SrCoF4 in P21
functional: r²SCAN+U
electron density-of-states effective mass: 49 m₀
N_C (300 K): 8.5e+21 cm⁻³
energy difference from the first conduction band to the next with the same spin: 0.00 eV
DOS effective mass m*_DOS (holes): 35 m₀
effective density of states in the valence band at room temperature: 5.2e+21 cm⁻³
energy offset ΔE to the next same-spin valence band: 0.00 eV

Ca13Y6F43 in R3
functional: DFT (r2SCAN)
electron density-of-states effective mass: 1.0 m₀
N_C (300 K): 2.6e+19 cm⁻³
energy difference from the first conduction band to the next with the same spin: 0.85 eV
ΔE from CBM to opposite-spin CBM: 0.78 eV
valence-band hole effective mass: 29 m₀
DOS effective mass m*_DOS (holes): 6.9 m₀

NpGaAcO6 in No. 149
functional: DFT (r2SCAN)
electron density-of-states effective mass: 9.8 m₀
N_C (300 K): 7.7e+20 cm⁻³
energy difference from the first conduction band to the next with the same spin: 0.07 eV
ΔE from CBM to opposite-spin CBM: 0.16 eV
valence-band hole effective mass: 44 m₀
DOS effective mass m*_DOS (holes): 21 m₀

AgNi3(HPO4)2(PO4) in C2/c
functional: r²SCAN+U
electron density-of-states effective mass: 13 m₀
N_C (300 K): 1.2e+21 cm⁻³
energy difference from the first conduction band to the next with the same spin: 0.00 eV
ΔE from CBM to opposite-spin CBM: 0.35 eV
valence-band hole effective mass: 13 m₀
DOS effective mass m*_DOS (holes): 8.2 m₀

barium hexafluorostannate in No. 225
functional: DFT (r2SCAN)
electron density-of-states effective mass: 0.73 m₀
N_C (300 K): 1.6e+19 cm⁻³
energy difference between the first and second conduction bands: 3.01 eV
valence-band hole effective mass: 14 m₀
DOS effective mass m*_DOS (holes): 36 m₀
effective density of states in the valence band at room temperature: 5.3e+21 cm⁻³

C8H16Cl5NbO2 in No. 2
functional: r²SCAN+rVV10
electron density-of-states effective mass: 16 m₀
N_C (300 K): 1.6e+21 cm⁻³
energy difference between the first and second conduction bands: 0.00 eV
valence-band hole effective mass: 7.0 m₀
DOS effective mass m*_DOS (holes): 6.8 m₀
effective density of states in the valence band at room temperature: 4.4e+20 cm⁻³

RbGe3NbO9 in No. 188
functional: DFT (r2SCAN)
electron density-of-states effective mass: 2.2 m₀
N_C (300 K): 8.3e+19 cm⁻³
energy difference between the first and second conduction bands: 0.03 eV
valence-band hole effective mass: 3.4 m₀
DOS effective mass m*_DOS (holes): 8.5 m₀
effective density of states in the valence band at room temperature: 6.2e+20 cm⁻³

Rh3ScNa4O8 in No. 166
functional: DFT (r2SCAN)
electron density-of-states effective mass: 2.1 m₀
N_C (300 K): 7.4e+19 cm⁻³
energy difference between the first and second conduction bands: 0.09 eV
valence-band hole effective mass: 5.9 m₀
DOS effective mass m*_DOS (holes): 13 m₀
effective density of states in the valence band at room temperature: 1.2e+21 cm⁻³

SrPb2PuO6 in C2/m
functional: DFT (r2SCAN)
electron density-of-states effective mass: 11 m₀
N_C (300 K): 8.7e+20 cm⁻³
energy difference from the first conduction band to the next with the same spin: 0.00 eV
ΔE from CBM to opposite-spin CBM: 0.58 eV
valence-band hole effective mass: 4.5 m₀
DOS effective mass m*_DOS (holes): 3.8 m₀

Co2CaO4 in No. 63
functional: r²SCAN+U
electron density-of-states effective mass: 23 m₀
N_C (300 K): 2.7e+21 cm⁻³
energy difference from the first conduction band to the next with the same spin: 0.00 eV
valence-band hole effective mass: 2.4 m₀
DOS effective mass m*_DOS (holes): 4.8 m₀
effective density of states in the valence band at room temperature: 2.7e+20 cm⁻³

NaCuPaS3 in Cmcm
functional: DFT (r2SCAN)
electron density-of-states effective mass: 7.9 m₀
N_C (300 K): 5.5e+20 cm⁻³
energy difference from the first conduction band to the next with the same spin: 0.00 eV
valence-band hole effective mass: 43 m₀
DOS effective mass m*_DOS (holes): 23 m₀
effective density of states in the valence band at room temperature: 2.8e+21 cm⁻³

CdCl2-type cobalt chloride in No. 166
functional: r²SCAN+U+rVV10
electron density-of-states effective mass: 18 m₀
N_C (300 K): 2e+21 cm⁻³
energy difference from the first conduction band to the next with the same spin: 0.56 eV
valence-band hole effective mass: 2.6 m₀
DOS effective mass m*_DOS (holes): 6.9 m₀
effective density of states in the valence band at room temperature: 4.5e+20 cm⁻³

CaCs4Br6 in No. 167
functional: r²SCAN+rVV10
electron density-of-states effective mass: 0.40 m₀
N_C (300 K): 6.3e+18 cm⁻³
energy difference between the first and second conduction bands: 0.64 eV
valence-band hole effective mass: 15 m₀
DOS effective mass m*_DOS (holes): 13 m₀
effective density of states in the valence band at room temperature: 1.2e+21 cm⁻³

GaTaO4 in I41md
functional: DFT (r2SCAN)
electron density-of-states effective mass: 1.0 m₀
N_C (300 K): 2.7e+19 cm⁻³
energy difference between the first and second conduction bands: 0.89 eV
valence-band hole effective mass: 1.9 m₀
DOS effective mass m*_DOS (holes): 1.9 m₀
effective density of states in the valence band at room temperature: 6.7e+19 cm⁻³

Nd7O17Se4Cl3 in No. 2
functional: DFT (r2SCAN)
electron density-of-states effective mass: 5.0 m₀
N_C (300 K): 2.8e+20 cm⁻³
energy difference between the first and second conduction bands: 0.05 eV
valence-band hole effective mass: 12 m₀
DOS effective mass m*_DOS (holes): 7.4 m₀
effective density of states in the valence band at room temperature: 5e+20 cm⁻³

TlBi4F13 in I-4
functional: DFT (r2SCAN)
electron density-of-states effective mass: 8.3 m₀
N_C (300 K): 6e+20 cm⁻³
energy difference between the first and second conduction bands: 0.16 eV
valence-band hole effective mass: 23 m₀
DOS effective mass m*_DOS (holes): 15 m₀
effective density of states in the valence band at room temperature: 1.4e+21 cm⁻³

ZnAg2SeBr2 in No. 36
functional: r²SCAN+rVV10
electron density-of-states effective mass: 0.21 m₀
N_C (300 K): 2.4e+18 cm⁻³
energy difference between the first and second conduction bands: 1.90 eV
valence-band hole effective mass: 1.3 m₀
DOS effective mass m*_DOS (holes): 1.6 m₀
effective density of states in the valence band at room temperature: 5.1e+19 cm⁻³

C24H24N4O4Si in P-1
functional: r²SCAN+rVV10
electron density-of-states effective mass: 11 m₀
N_C (300 K): 9e+20 cm⁻³
energy difference between the first and second conduction bands: 0.00 eV
valence-band hole effective mass: 13 m₀
DOS effective mass m*_DOS (holes): 12 m₀
effective density of states in the valence band at room temperature: 1e+21 cm⁻³

CaIn2HfO6 in R3
functional: DFT (r2SCAN)
electron density-of-states effective mass: 0.37 m₀
N_C (300 K): 5.7e+18 cm⁻³
energy difference between the first and second conduction bands: 2.56 eV
valence-band hole effective mass: 5.5 m₀
DOS effective mass m*_DOS (holes): 19 m₀
effective density of states in the valence band at room temperature: 2.1e+21 cm⁻³

V6Fe4Mn3O24 in No. 2
functional: r²SCAN+U
electron density-of-states effective mass: 6.8 m₀
N_C (300 K): 4.4e+20 cm⁻³
energy difference from the first conduction band to the next with the same spin: 0.03 eV
valence-band hole effective mass: 19 m₀
DOS effective mass m*_DOS (holes): 8.5 m₀
effective density of states in the valence band at room temperature: 6.2e+20 cm⁻³

NiAgSbS3 in No. 19
functional: DFT (r2SCAN)
electron density-of-states effective mass: 1.8 m₀
N_C (300 K): 6.3e+19 cm⁻³
energy difference between the first and second conduction bands: 0.00 eV
valence-band hole effective mass: 1.6 m₀
DOS effective mass m*_DOS (holes): 5.4 m₀
effective density of states in the valence band at room temperature: 3.1e+20 cm⁻³

C24H18N6O2 in No. 2
functional: r²SCAN+rVV10
electron density-of-states effective mass: 4.0 m₀
N_C (300 K): 2e+20 cm⁻³
energy difference between the first and second conduction bands: 1.48 eV
valence-band hole effective mass: 3.7 m₀
DOS effective mass m*_DOS (holes): 3.5 m₀
effective density of states in the valence band at room temperature: 1.6e+20 cm⁻³

VTiSe3 in No. 148
functional: DFT (r2SCAN)
electron density-of-states effective mass: 5.5 m₀
N_C (300 K): 3.2e+20 cm⁻³
energy difference from the first conduction band to the next with the same spin: 0.00 eV
valence-band hole effective mass: 0.83 m₀
DOS effective mass m*_DOS (holes): 3.1 m₀
effective density of states in the valence band at room temperature: 1.4e+20 cm⁻³

C8H18S2Te in C2/c
functional: r²SCAN+rVV10
electron density-of-states effective mass: 4.2 m₀
N_C (300 K): 2.1e+20 cm⁻³
energy difference between the first and second conduction bands: 0.63 eV
valence-band hole effective mass: 19 m₀
DOS effective mass m*_DOS (holes): 8.9 m₀
effective density of states in the valence band at room temperature: 6.7e+20 cm⁻³